DFT results

Compound	Case	Method	Remark	r(C-H) [Å]	Distance from adsorbate C to the bonded surface Si atom [Å]	Vertical position with respect to the top non-H surface atom prior to adsorption [Å]
dehydrated amorphous SiO₂ surface exposing strained silicon atoms and bearing 1.4 free OH groups per square nanometer	C atom (in CH3; bonded to 3 H, and to Si of the surface) of reacted AlMe3 (split into C2H6Al (on O) and CH3 (on Si)), coverage 0.69 × 10¹⁴ cm⁻²	r²SCAN+rVV10	one small patch, and a learned potential made the glass; the surface is metastable, as it has a lower form; other products may be lower	1.09	1.84	0.0